Computed values

Task: estimate the SevenNet-0 (machine-learned potential) result for Hf4Mn3Ir [Pmmm].
Answer: formation energy -0.4 eV/atom

Q: What does r²SCAN give for Ti$_4$Mo$_2$CoNi [I4/mmm]?
A: The formation energy is -0.2 eV/atom.

Task: estimate the rev-vdW-DF2 result for CaMg$_8$Rh$_4$ [I4/mmm].
Answer: formation energy -0.3 eV/atom

Task: estimate the PET-OMAD-S (machine-learned potential) result for Ca$_2$Ga$_3$Al [Cm].
Answer: formation energy -0.5 eV/atom

Q: What does GGA-PBEsol give for Rb3Na6SbAs2O12 [I222]?
A: The formation energy is -1.7 eV/atom.

Q: What does r2SCAN+rVV10 give for Ni$_3$AuIn$_8$ [Ibam] (remark: doubtful: it includes the strain energy of another functional's geometry)?
A: The formation energy is -0.2 eV/atom.

Task: estimate the GGA-PBEsol result for Mo$_4$CoGaSe$_5$S$_3$ [Cm].
Answer: formation energy -0.5 eV/atom

Q: What does HSE give for Ga$_6$PAs$_5$ [C2]?
A: The formation energy is -0.5 eV/atom.